Within rVV10, a substitutional Zr impurity at the Hf site (Zr_Hf) in rhombohedral intermetallic Be17Hf2 in R-3m, no. 166 (1 in 4) is found to have a DOS within ~0.4 eV of EF of 0.159 states/eV per atom.
A substitutional Nb impurity at the Zr site (Nb_Zr) (site 1 of 2) in monoclinic BaSr3Zr4O12 (barium strontium zirconium oxide) in Pm, no. 6 (1 in 8) was studied in PBEsol, where its ΔE_sub equals 2.68 eV.
orthorhombic Cs2CuMnI3Cl3 in Fmm2, no. 42 was studied in r2SCAN+rVV10, where its volume per atom equals 32.3 Å³ per atom.
ZnSc2SnN4 in Pm was studied in HSE06, where its theoretical Eg equals 1.93 eV.
monoclinic MoReS3Te in Pm, no. 6 was studied in r2SCAN+D3(BJ), where its volume per atom equals 19.6 Å³ per atom.
Within r2SCAN, a neutral K vacancy (V_K) (site 1 of 2) in monoclinic K2YBiS4 (potassium yttrium bismuth sulfide) in P2/m, no. 10 (32-atom cell) is found to have an average outward relaxation of the first-neighbor shell around the defect of 0.048 Å and a maximum displacement of a host atom from its unrelaxed position of 0.096 Å.
The (100) surface plane of tetragonal LaRhGe (lanthanum rhodium germanide) in I41md, no. 109 (8.7 Å film) was studied in PBEsol, where its DOS within ~0.2 eV of EF equals 0.704 states/eV per atom.
A neutral Ir vacancy (next to 11 Ir and 1 Nb) in NbIr8 in I4/mmm (27-atom cell, Nb-rich) was studied in PET-OMat-S (machine-learned potential), where its defect formation enthalpy ΔHf equals 2.05 eV.
A neutral S vacancy (V_S) (site 2 of 4) in monoclinic Mg2Zn3S4Se in Cm, no. 8 (30-atom cell, from the pure elements) was studied in r2SCAN, where its defect formation enthalpy ΔHf equals 4.19 eV.
BaSrPt2Sn6 in Amm2 was studied in rev-vdW-DF2, where its theoretical Eg equals 0.00 eV.
The (10-10) surface of La3Rh2AgIn3 in P-62m (13.1 Å film) was studied in PBEsol, where its surface formation energy equals 1.10 J/m².
A substitutional Bi impurity at the Te site (Bi_Te) in rhombohedral palladium monotelluride (PdTe) in R3m, no. 160 (6.67% Bi) was studied in PBEsol, where its DOS within ~0.4 eV of EF equals 0.432 states/eV per atom.
Within sX-LDA, monoclinic CsAlTe2 (cesium aluminum telluride) in C2/c, no. 15 is found to have a theoretical direct band gap of 2.619 eV.
rhombohedral intermetallic ScTi5Zn7 in R3m, no. 160 was studied in r2SCAN (remark: doubtful), where its magnetic moment per atom equals 0.29 μ_B/atom.
Within r2SCAN, the (10-11) surface plane of hexagonal ZrFe6Ge6 (zirconium iron germanide) in P6/mmm, no. 191 (11.3 Å film) (remark: not the ground state) is found to have a magnetic moment per atom of 1.17 μ_B/atom.
Within HSEsol, the (110) surface of CuGaOS in P21/c (8.9 Å film) is found to have an IP of 6.09 eV.
tetragonal intermetallic Ti5RhCo4 in P4/mmm, no. 123 was studied in r2SCAN (remark: doubtful: it includes the strain energy of another functional's geometry), where its E_form equals -0.49 eV atom⁻¹.
The (010) surface plane of orthorhombic zinc metatitanate (ZnTiO3) in Cmc21, no. 36 (20.5 Å film) was studied in r2SCAN, where its E_vac − E_CBM equals 3.73 eV.
The (11-20) surface plane of hexagonal intermetallic Au2SnBi in P-6m2, no. 187 (8.9 Å film) was studied in r2SCAN+SOC, where its DOS within ~0.2 eV of EF equals 0.467 states/eV per atom.
Within HSE06, the (110) surface of Ti4TaAl5 in P2/m (7.7 Å film) (remark: doubtful: it includes the strain energy of another functional's geometry) is found to have a surface formation energy of 2.24 J/m².
The (0001) surface plane of rhombohedral magnesium zirconium trioxide (MgZrO3) in R-3, no. 148 (9.4 Å film) was studied in EV93, where its IP equals 5.09 eV.
Within r2SCAN, a neutral Mn-on-Ti antisite defect (Mn_Ti) in orthorhombic InMnTiS3 (indium manganese titanium sulfide) in Cmcm, no. 63 (36-atom cell) (remark: not the ground state; doubtful) is found to have an average outward relaxation of the first-neighbor shell around the defect of 0.066 Å and a maximum displacement of a host atom from its unrelaxed position of 0.199 Å.
Within PBEsol, a (110)-oriented slab of Sr2PdCuAs4 (strontium palladium copper arsenide) (about 8 Å thick (on the ordered crystal's own axes), with Ni for the outermost Pd) is found to have a nearest-neighbor distance averaged over all atoms of 2.554 Å, a separation of the outermost nuclei along the surface normal of 6.484 Å and a nearest-neighbour distance from a substitution site to the rest of the slab of 2.241 Å.
Nb substituting for Ta in 2H-TaSe2 in P63/mmc (1 in 8) was studied in HSE06+D3(BJ) (remark: doubtful: the cells may differ in a second way, such as a distortion that only some of them made, so their differences needn't come from the stated change), where its ΔE_sub equals -0.27 eV.